DFT results

| formula | symmetry | functional | net magnetic moment μ [μ_B/atom] |
|---|---|---|---|
| rhombohedral C₂LiO₆V | No. 148 | r2SCAN meta-GGA | 0.2 |